First-principles data

At the r2SCAN meta-GGA level, Y3SnN (Cmcm) shows an average atomic basin volume of yttrium from Bader analysis of 18.4 Å^3, an average atomic basin volume of tin from Bader analysis of 41.3 Å^3 and an average atomic basin volume of nitrogen from Bader analysis of 16.9 Å^3.